## tetragonal SrLaIn6 (space group P4/mmm)
DFT (r2SCAN) results
C11: 74.2 GPa
C12: 31.2 GPa
C13: 29.8 GPa
C33: 75.8 GPa
C44: 30.3 GPa
C66: 29.4 GPa

## monoclinic Ca2Cu2Ge (space group C2/c)
DFT (r2SCAN) results
mean atomic volume: 19.9 A^3/atom

## monoclinic Na2SnH2F8 (space group C2/m)
DFT (r2SCAN) results
m*_DOS (electrons): 0.72 m_e
NC (300 K): 1.5e+19 cm⁻³
spacing of the two lowest CBs: 4.50 eV
valence-band hole effective mass: 8.6 m_e
hole density-of-states effective mass: 11 m_e
NV (300 K): 8.9e+20 cm⁻³

## BaCa2Ga2Al2 (space group R-3m)
DFT (r2SCAN) results
absorption cross section per unit volume of a small sphere in water from 400 to 700 nm: 14 μm²/μm³
absorption cross section per unit volume of a small sphere in water from 700 to 1350 nm: 3.3 μm²/μm³